LDA gives a (001) slab of NaSO4 [P-1] (d_slab = 11.5 Å) (remark: doubtful: it includes the strain energy of another functional's geometry) an E_surf of 0.35 J/m². PET-OMAD-S (machine-learned potential) predicts that Y4N3 [I4/mmm] has a formation energy per atom of -1.57 eV/atom.